Computed values

Ga5N2P2As (R3m)
functional: HSEsol
average volume per atom: 17 Å³/atom